Calculated properties

Q: What does HSE06 ΔSCF on r2SCAN+rVV10 geometries give for a surface Si atom (bonded to H and 3 Si; level with the surface's top heavy atom; one of 8 alike) of 2×1-reconstructed Si(100) slab with both atoms of every dimer singly H-terminated?
A: The core-level Si 2p3/2 binding energy (from the vacuum level, calibrated to one measured line) is 104.18 eV and the core-level Si 2p3/2 binding-energy shift (relative to the substrate's own line) is 0.27 eV.